Q: What does DFT-r2SCAN give for BaAl2O7B2 [R32, rhombohedral]?
A: The average electron effective mass is 0.55 m0.